Calculated properties

We ran r2SCAN on P_i diffusion in WSi2 (tungsten silicide) (I4/mmm) (the diffusing phosphorus pushes a host silicon atom off its site and takes its place along the way) (remark: not checked against measurements; reaching this path from the most stable site may cost more) and found that its migration barrier for diffusion in three dimensions (without zero-point energy) is 1.49 eV and its migration barrier for diffusion in three dimensions (with zero-point energy) is 1.48 eV.

When thermal ALD of Ru on Ru(10-11) using Ru(DMPD)2 and O3 (doses: 10 Pa for 2 s then 100 Pa for 10 s, with 5 s purges, dmpd: 2,4-dimethylpentadienyl) is calculated with a mean-field microkinetic model on optB88-vdW//rev-vdW-DF2 (worse than guessing on published processes) (remark: this model missed its lab check; the model has no sink for the precursor's carbon, so any that stays limits growth; saturation is unsure, as dense layers rebuild the surface; no growth of Ru, with solid RuO2 favoured; that may be false, as this functional puts deposition too far uphill), the net Ru growth per cycle (100 °C) is 0.00 atoms/nm².

When a loss peak (mostly the O-H stretch of weakly hydrogen-bonded OH bonded to two Al) in the infrared difference spectrum (after less before, reacting groups only, field normal to the surface, 20 cm-1 line width) of the step O-SiMe3* + Al2Me6 → O-Al2Me5* + SiMe4 (earlier: SiMe3(NMe2) binds at O-H and loses NMe2 as HNMe2) on hydroxyl-covered (0001) face of alpha-Al2O3 with 15.3 bridged OH groups/nm² (simulation cell of 1.4 nm²) is calculated with r²SCAN+rVV10 (remark: such values missed their lab check in r2SCAN+rVV10; the product may have lower forms), the harmonic wavenumber is 3889 cm-1.

When F at an interstitial site in amorphous In-Zn oxide (In:Zn = 1:3 at. ratio) (defect charge -1, fluoride anion with Zn–F bonds of 1.96 Å and 2.05 Å) is calculated with r2SCAN (remark: a learned potential made the glass), the highest harmonic wavenumber of the defect's atoms, with the host held is 410 cm-1.

We ran r2SCAN on (Zn, Ti) co-doped layered hexagonal GaN with 16.7% Zn and 16.7% Ti on the cation sites, layers held flat (0% biaxial strain relative to the wurtzite phase's (0001) plane, one Ga32Zn8Ti8N48 SQS cell) (remark: not checked against measurements) and found that its lattice constant a is 3.217 Å and its lattice constant c is 4.955 Å.

When V/Al(100) (single adatom) is calculated with r²SCAN+rVV10, the distance to the nearest Al atom (at the easiest hop's saddle) is 2.52 Å, the height above the clean surface's outermost atom (at the easiest hop's saddle) is 1.76 Å and the magnitude of its Hirshfeld spin moment (at the easiest hop's saddle) is 3.51 μB.

When a surface O atom (bonded to H and 3 Hf; donating an H bond to Cl; 1.1 Å below the adsorbate-free surface's top heavy atom) beside reacted SiMeCl3 (split into CH3Cl2Si (on Hf and O) and Cl (on Hf)) on hydroxylated m-HfO2(-111) slab with 2.3 singly coordinated and 2.3 bridge-bonded OH groups per nm² of surface (coverage = 0.76/nm2) is calculated with r²SCAN+rVV10 (remark: other products may be lower), the bond length O-H is 0.98 Å, the shortest bond length O-Hf is 2.20 Å, the longest bond length O-Hf is 2.43 Å and the hydrogen-bond length from H to its acceptor (donated to Cl) is 2.29 Å.

We ran r2SCAN on an unsupported nanowire of diameter 2.29 nm with its axis along [110], made of Ag (elemental silver) (Fm-3m) (69 atoms/cell, 300 K, I ∥ wire axis) (remark: not checked against measurements) and found that its ballistic conductance is 45.0 G₀, its ballistic conductance per cross-sectional area is 0.847 ×10¹⁵ S/m², its ratio to the bulk's ballistic conductance per area is 0.934 and its ratio to the bulk's conductivity (at the same constant relaxation time) is 0.834.

We ran RPBE + transition-state theory with a kT/h prefactor on a normal Si-O bond in the near-interface region of SiO2 on Si-strained Si0.5Ge0.5(001) (0.8 Å into the amorphous SiO2 from interface 1, total charge 0, reaction: among the atoms of Si-O + H2O, a step that breaks O-H and forms Si-O, Si-O and O-H) (remark: one path at one site in one model; a more direct path may be much lower; not checked against measurements) and found that its log10 of the zero-point-corrected forward rate per second (at 125 °C) is -12.7, its log10 of the zero-point-corrected forward rate per second (at 400 °C) is -2.0, its log10 of the zero-point-corrected reverse rate per second (at 125 °C) is 4.3 and its log10 of the zero-point-corrected reverse rate per second (at 400 °C) is 8.0.

When an O atom (neighbours Ga at 1.86 Å (which has 4 O), In at 2.25 Å (4 O), Zn at 2.25 Å (4 O), In at 2.29 Å (6 O); 2.45 Å from the defect) at an O vacancy (charge 0; the missing O was bonded to 1 In, 1 Ga and 1 Zn; nearest metals Ga at 1.5 Å, In at 1.7 Å, Zn at 2.0 Å, Ga at 3.1 Å and Zn at 3.5 Å) in amorphous 2:1:1 indium-gallium-zinc oxide (broadening = 1 eV, energy calibrated to expt. ZnO peak) is calculated with r²SCAN with half a core hole (remark: such values missed their lab check; a learned potential made the glass), the onset of the O K-edge absorption (where the cross-section reaches 0.25 Mb) is 531.65 eV, the centroid of the O K-edge absorption (over 528 to 548 eV) is 538.33 eV, the peak energy of the O K-edge absorption (1st of 3 peaks) is 533.7 eV, the peak energy of the O K-edge absorption (2nd of 3 peaks) is 535.3 eV and the peak energy of the O K-edge absorption (3rd of 3 peaks) is 539.6 eV.

We ran LAK on r²SCAN geometries on a Ga atom (bonded to 6 O; 3.55 Å from the defect) at interstitial H (charge +1; as a hydroxyl; nearest metals Ga at 2.5 Å, Ga at 2.6 Å, Ga at 3.1 Å, Ga at 3.4 Å and Ga at 3.5 Å) in gallium zinc oxide (amorphous, 5 Ga per 1 Zn) (remark: such values missed their lab check; a learned potential made the glass; the sign means little, as η is near 1) and found that its quadrupole coupling C_Q of ⁷¹Ga is 6.5 MHz.

We ran r²SCAN+rVV10 on rescaled r²SCAN geometries on O trapped at a vacancy of N in Ta5N6 (P63/mcm) (remark: not checked against measurements; the real crystal is probably full of vacancies, unlike this ideal one) and found that its log10 of the vacancies per host atom needed to trap half of the O (100 °C) is -61.9, its log10 of the vacancies per host atom needed to trap half of the O (400 °C) is -34.6 and its log10 of the vacancies per host atom needed to trap half of the O (800 °C) is -21.9.

When a Ga atom (bonded to 4 O; 3.99 Å from the defect) at an O vacancy with one H 2.3 Å away (charge +1; as H on metal; the missing O was bonded to 1 In, 1 Ga and 2 Zn; the metals nearest to the vacant site are Ga at 2.0 Å, Zn at 2.2 Å, Zn at 2.4 Å, In at 3.0 Å and Ga at 3.1 Å) in InGaZnO4 (amorphous) is calculated with r2SCAN (remark: such values missed their lab check; a learned potential made the glass), the quadrupole coupling C_Q of ⁷¹Ga is -14.6 MHz and the field-gradient asymmetry η is 0.75.

When an O atom (bonded to 2 In, 1 Ga and 1 Zn; 2.88 Å from the defect) at an O vacancy (charge +2; the missing O was bonded to 2 In, 1 Ga and 1 Zn; nearest metals Ga at 1.6 Å, Zn at 1.9 Å, In at 2.5 Å, In at 2.7 Å and In at 3.3 Å) in amorphous 2:1:2 indium-gallium-zinc oxide is calculated with r2SCAN (remark: not checked against measurements; a learned potential made the glass; includes a lasting rearrangement of the glass; without the cell's charged background, about 0.2 eV higher per unit of positive charge; with the core hole its sign may differ), the initial-state O 1s binding-energy shift (relative to its element's mean in the defect-free film) is 0.37 eV and the initial-state O 1s binding-energy shift (relative to the same atom without the defect) is 0.56 eV.

When the recoil ejection of GeH from the surface of Si0.5Ge0.5(100)-(2×1), with one H on each dimer atom (kick 50° from the outward normal at a random open azimuth to the group GeH as a whole, which has 2 Ge-Ge and 1 Ge-Si bonds to the surface and whose Ge lies 1.45 Å below the highest atom, 1.22 nm² cell at 0 K) is calculated with r2SCAN (remark: not checked against measurements), the frozen-atom removal energy (to take neutral GeH far away with every atom frozen) is 6.03 eV.

We ran LAK on r²SCAN geometries on a Zn atom (bonded to 5 O at 1.99 to 2.23 Å) in gallium zinc oxide (amorphous, 1 Ga per 2 Zn) (quenched, defect-free, sample ID 4) (remark: such values missed their lab check; a learned potential made the glass) and found that its quadrupole coupling C_Q of ⁶⁷Zn is 16.5 MHz.